{"formula": "amorphous InGaZnO4 of low density (4.75 g/cm³)", "case": "O atom (bonded to 1 In and 2 Ga at 1.81 to 2.05 Å), defect-free, quenched sample 1", "xc": "r²SCAN with semicore states", "remark": "such values missed their lab check; a learned potential made the glass", "¹⁷O quadrupole coupling constant (C_Q) [MHz]": 4.40}
{"formula": "Ga2O3 with an amorphous structure", "case": "O atom (bonded to 3 Ga; 3.81 Å from the defect) at an O vacancy (charge +2; the missing O was bonded to 3 Ga; nearest metals Ga at 1.9 Å, Ga at 2.1 Å, Ga at 2.3 Å, Ga at 3.0 Å and Ga at 3.1 Å)", "xc": "LAK on r²SCAN geometries", "remark": "such values missed their lab check; a learned potential made the glass; includes a lasting rearrangement of the glass", "¹⁷O quadrupole coupling constant (C_Q) [MHz]": 5.01}
{"formula": "amorphous In-Ga-Zn-O (In:Ga:Zn = 5:1:6)", "case": "O atom (bonded to 2 In and 2 Zn at 2.00 to 2.21 Å), non-defective cell, melt-quench realization 3", "xc": "HSE06 on r²SCAN geometries", "remark": "such values missed their lab check; a learned potential made the glass", "¹⁷O quadrupole coupling constant (C_Q) [MHz]": 3.49}
{"formula": "amorphous In-Zn oxide (In:Zn = 2:1)", "case": "O atom (neighbours In at 2.11 Å (which has 6 O), In at 2.20 Å (6 O), In at 2.22 Å (6 O), In at 2.58 Å (4 O); 2.79 Å from the defect) at an O vacancy holding one H (charge +1; as H on metal; the missing O was bonded to 3 In; nearest metals In at 2.0 Å, In at 2.1 Å, In at 2.8 Å, In at 3.3 Å and In at 3.7 Å)", "xc": "LAK on r²SCAN geometries", "remark": "such values missed their lab check; a learned potential made the glass", "¹⁷O quadrupole coupling constant (C_Q) [MHz]": -1.43, "quadrupole asymmetry parameter η": 0.60}